When Au1 Bi1 Mg3 (P2$_{1}$/m) is calculated with r2SCAN meta-GGA, the real part of the dielectric function at 633 nm is 1.6 and the ε″(633 nm) is 25.
When Ag1 Al1 Sr1 (P2$_{1}$/c) is calculated with r2SCAN meta-GGA, the real part of the dielectric function at 633 nm is -9.8 and the ε″(633 nm) is 13.
When Hf2 Mn1 Zn1 (P4/mmm) is calculated with r2SCAN meta-GGA, the real part of the dielectric function at 633 nm is 0.30 and the ε″(633 nm) is 20.
We ran r2SCAN meta-GGA on Mn2 Se2 Te1 (Immm) and found that its real part of the dielectric function at 633 nm is 2.6 and its ε″(633 nm) is 12.